Calculated properties

Task: estimate the PBEsol ΔSCF on r2SCAN+rVV10 geometries result for a surface Mo atom (bonded to 10 Mo, and to W and Cl of the adsorbate; 0.1 Å above the adsorbate-free surface's top heavy atom; one of 2 alike) beside reacted WOCl4 (split into Cl3OW (on Mo) and Cl (on Mo)) on adsorbate-free Mo (110) facet (coverage 0.89 per nm²) (remark: its lab check passed, but had no case like this; other products may be lower).
Answer: E<sub>B</sub>(Mo 3d5/2) (E<sub>F</sub> = 0, calibrated to one experimental line) 227.63 eV and Mo 3d5/2 CLS relative to the substrate component -0.27 eV